{"compound": "Si5C3", "space_group": "R3m", "system": "+2% uniaxial strain along [0001]", "method": "GGA-PBEsol", "remark": "without LO-TO splitting", "maximum zone-center phonon frequency (no LO-TO splitting) [1/cm]": 847}
{"compound": "ZrHfSe2Te2", "space_group": "P2/m, no. 10", "method": "HSE06+D3(BJ)", "remark": "without LO-TO splitting", "maximum zone-center phonon frequency (no LO-TO splitting) [1/cm]": 237}